First-principles data

compound & case & theory & remark & E(TS) − E(adsorbed state) [eV] & E$_{TS}$ − E$_{separated}$ reactants [eV] & activation energy of the reverse reaction, measured from the adsorbed products [eV] & overall barrier including desorption (largest rise from any state to a later one) [eV] \\
\hline
α-cristobalite SiO$_{2}$(101) at a surface fluorine density of 4.9 nm⁻² & ligand transfer F* + AlCl3 → Cl* + AlFCl2, which hands Cl to a top Si atom (originally bonded to 3 O and 1 F), cell area 1.63 nm² & r2SCAN+rVV10 & this method missed its lab check on barriers; a higher saddle may lie on the way & 0.89 & 0.18 & 0.70 & 1.02 \\